[PBEsol on rescaled r²SCAN geometries] CoSi in P2_13, V_Co–O complex, O with 2 Si and 1 Co neighbors, including Co vacancy formation, chemical potentials from gaseous O2 for O and the pure element for Co (remark: not checked against measurements): heat of solution without zero-point correction = 1.05 eV, energy of dissolution (r2SCAN ZPVE included) = 1.10 eV
[RPBE on rescaled r²SCAN geometries] AlTi2C in P6_3/mmc, V_Ti–H complex, H–Ti coordination number 3, V_Ti rearranged to V_Al + Al_Ti, vacancy E_f included, reference states: H2(g) and elemental Ti (remark: not checked against measurements): heat of solution without zero-point correction = 3.38 eV, energy of dissolution (r2SCAN ZPVE included) = 3.44 eV
[r²SCAN] interstitial Ga in amorphous Al2O3, in charge state +1, EF = (E_VBM + E_CBM)/2, averaged over the most favourable site per cell (remark: not checked against measurements; a learned potential made the glass): incorporation energy with respect to bulk Ga = 0.77 eV, solution energy relative to an isolated Ga atom = -2.07 eV
[PBEsol on r²SCAN geometries] Rh in Fm-3m, Hf(Rh) (remark: not checked against measurements): E_sol(Hf) vs. bulk Hf = -2.32 eV
[r²SCAN+rVV10] low-density non-crystalline SiO2, one CO2 molecule, site of lowest insertion energy in one supercell, nearest atom of the unperturbed glass 3.18 Å from its center, tightest contact O–O 2.97 Å (remark: not checked against measurements; the glass is a bond-switching model): solution energy (relative to the free gas, negative if bound) = -0.48 eV, change in zero-point energy on dissolution = 0.02 eV
[HSE06 on r²SCAN geometries] interstitial Mo in amorphous Al2O3, in charge state +3, EF = (E_VBM + E_CBM)/2, averaged over the most favourable site per cell (remark: not checked against measurements; a learned potential made the glass; the glass settled further in some cells): solution energy relative to an isolated Mo atom = -4.04 eV
[r²SCAN] interstitial Ru in amorphous Ta3N5, in charge state +2, EF = (E_VBM + E_CBM)/2, averaged over the most favourable site per cell (remark: not checked against measurements; a learned potential made the glass; the glass settled further in some cells): incorporation energy with respect to bulk Ru = -0.47 eV, solution energy relative to an isolated Ru atom = -6.74 eV
[RPBE on rescaled r²SCAN geometries] W in Pm-3n, interstitial F, most stable site, F next to 5 W, F taken from HF with release of H2 (remark: not checked against measurements): heat of solution without zero-point correction = 5.22 eV, energy of dissolution (r2SCAN ZPVE included) = 5.18 eV
[r²SCAN on r²SCAN+rVV10 geometries] phosphosilicate glass (P/Si molar ratio 0.125, simulated as Si32P4O74), one N2 molecule, deepest energy well in a single cell, centered 3.21 Å from the closest atom of the undisturbed matrix, with a closest contact of 3.08 Å between N and O (remark: not checked against measurements; the glass is a bond-switching model): solution energy (relative to the free gas, negative if bound) = -0.09 eV
[RPBE on r²SCAN geometries] interstitial Sn in amorphous TiSi, optimized from starting points in the largest free-volume pockets, avg. over sites (remark: not checked against measurements; a learned potential made the glass): incorporation energy with respect to bulk Sn = 1.31 eV
[r²SCAN+rVV10 on rescaled r²SCAN geometries] Mo in Im-3m, F trapped at a vacancy, F next to 5 Mo, including the vacancy's formation, F taken from F2 gas (remark: not checked against measurements): heat of solution without zero-point correction = 1.07 eV, energy of dissolution (r2SCAN ZPVE included) = 1.08 eV
[r²SCAN] TiSi in Pnma, V_Ti–F complex, vacancy creation plus F insertion beside 3 Ti and 3 Si, HF dissociating to supply F and give off H2, removed Ti at the pure element's chemical potential (remark: not checked against measurements): heat of solution without zero-point correction = 4.23 eV, E_sol (with ZPE) = 4.17 eV